Calculated properties

Within r²SCAN with HSE06 band edges, a v_{O} center in LaTa3O9 (Pnma) (defect on 8d at 0.03, 0.03, 0.16, under the growth conditions where it forms most easily) is found to have a formation energy E_f of the defect with charge +2 for a Fermi level at the top of the valence band of -6.52 eV and a formation energy E_f of the defect with charge 0 for a Fermi level at the top of the valence band of 0.71 eV.